Formula	Symmetry	Case	Functional	Isomeric shift of Sb referred to InSb [mm/s]	Signed quadrupole coupling constant (QCC) of Sb [mm/s]	Electric field gradient V_zz at Sb [×10²¹ V/m²]	Asymmetry parameter of the electric field gradient at Sb
ordered Ga₀.₂₅Al₀.₇₅Sb	#215	recoil-free γ-ray resonance absorption by antimony-121	r2SCAN+rVV10	1.28	-2.84	6.49	0.00